HSE run on Sc₂CoIn₈ in P4/mmm, #123 finished: density of states within about 0.4 eV of the Fermi energy = 0.359 states/eV per atom
rev-vdW-DF2 run on AsS in Cmc2₁, #36, at p = 4.5 GPa (remark: doubtful: it relaxed to a cell whose proportions differ from the given one's by over 8%) finished: density of states within about 0.4 eV of the Fermi energy = 0.342 states/eV per atom
r²SCAN run on Fe₂Ru₉Cu in P4/mmm, #123, using the Fe₂Ni₉Cu cell parameters finished: density of states within about 0.4 eV of the Fermi energy = 0.886 states/eV per atom
GGA-PBEsol run on Cu6ZnO8 in Fm-3m finished: density of states within about 0.4 eV of the Fermi energy = 0.473 states/eV per atom
r²SCAN run on MnNi₂Bi in P4/mmm, #123 finished: density of states within about 0.4 eV of the Fermi energy = 0.705 states/eV per atom, largest local magnetic moment (spin contribution) = 3.974 Bohr magnetons
GGA-PBEsol run on Mn₅S₆ in P3̄1c, #163 (remark: not the ground state) finished: density of states within about 0.4 eV of the Fermi energy = 0.729 states/eV per atom, degree of spin polarisation around E_F = -26.93 %, largest local magnetic moment (spin contribution) = 2.355 Bohr magnetons
rev-vdW-DF2 run on Hf2Sn3Se10 in C2/m, +1.5% biaxial strain in the (001) plane, other dimensions held finished: density of states within about 0.4 eV of the Fermi energy = 0.342 states/eV per atom, strain energy = 2.841 meV per atom, average in-plane stress (σ_xx + σ_yy)/2 (tensile > 0) = 1.181 GPa
GGA-PBEsol run on Zr3NiLiCuAl3 in P-62c finished: density of states within about 0.4 eV of the Fermi energy = 0.640 states/eV per atom